First-principles data

With PET-MAD-S 1.6 (machine-learned potential), we obtain for Zr2NbCN2 (Imm2, orthorhombic) (remark: without LO-TO splitting) a highest zone-center phonon of 590 cm-1. Calculations on Nowotny–Juza LiZnP with PET-OMAD-S (machine-learned potential) yield a bulk modulus of 68 GPa.